Simulation summary

Cu8GdYb3 (space group P-4m2); PBEsol (remark: doubtful: the reference from which the result counts may be unsound); energy relative to the composition-weighted average of YbCu2 and GdCu2 in their Fd-3m forms: -3.065 meV atom⁻¹